Calculated properties

According to BLYP, CsCl-type TiCo has a net magnetic moment μ of 0.43 μB/atom.

According to PET-MAD-S 1.6 (machine-learned potential), a two-dimensional crystal of stannic sulfide (in-plane ε_xx = ε_yy = +1.5%) has a lowest q = 0 optical phonon frequency ν_opt (minus sign if imaginary) of 189.5 1/cm.

According to PET-OMat-S (machine-learned potential), TiMoN2 (space group #164) has a single-crystal elastic constant C44 of 210.7 GPa, a ν_VRH of 0.247, a longitudinal wave velocity of the polycrystalline aggregate of 8.678 km/s, an isotropic aggregate V_S of 5.032 km/s and a Debye temperature Θ_D from the average sound velocity of 773.9 K.

At the PBE0@PBE level, LaLuAl2O6 (space group #155) (+3% biaxial (0001) strain at constant perpendicular cell length) shows a calculated band-gap energy of 7.06 eV.

At the GGA-PBE level, PtNi3Si4 (space group Cmc21) (+1.6% uniaxial strain along [010]) shows a lattice parameter a of 6.767 angstrom, a b lattice parameter of 11.71 angstrom, a c-axis length of 5.304 angstrom, a calculated density of 7.639 g/cm³, an average nearest-neighbor distance of 2.327 angstrom and a minimum first-shell distance around Ni of 2.309 angstrom.

According to GGA-PBEsol, YSi2TaO8 (space group #119) (remark: doubtful: it includes the strain energy of another functional's geometry) has a ΔH_f of -3.07 eV per atom.

According to GGA-PBEsol, RbSrI3 (space group #62) has a calculated E_g (direct) of 3.548 eV.

When GaN (wurtzite, P63mc) is measured, the bulk modulus is 210 GPa (Brillouin scattering). At the LDA level, gallium mononitride (space group #187) (remark: doubtful: it relaxed to a cell whose proportions differ from the given one's by over 8%) shows a K_0 of 118 GPa.

At the MACE-MPA-0 (machine-learned potential) level, ErNbO4 (space group Cmmm) (remark: without LO-TO splitting) shows a highest-frequency Γ mode without LO–TO splitting of 743 1/cm.

At the mBJ level, YAlN2 (space group #156) shows a hole effective mass (harmonic mean over directions) of 2.314 mₑ.

According to PBE+D3(BJ), InGaSSe (space group P-6m2) (-0.75% biaxial strain in the (0001) plane) has a calculated band-gap energy of 0.73 eV.

According to GGA-PBE, AgWO3 (space group #221) has a longitudinal wave velocity of the polycrystalline aggregate of 5.726 km/s, an isotropic aggregate V_S of 2.618 km/s and a Debye temperature Θ_D from the average sound velocity of 383.5 K.